Calculated properties

We ran DFT-r2SCAN on Ag1 Cu2 La3 (No. 164) and found that its average net Bader charge per La atom is 1.25 e, its average net Bader charge per Cu atom is -1.23 e and its average net Bader charge per Ag atom is -1.28 e.

When Li15 Si4 (No. 220) is calculated with DFT-r2SCAN, the average net Bader charge per Li atom is 0.84 e and the average net Bader charge per Si atom is -3.16 e.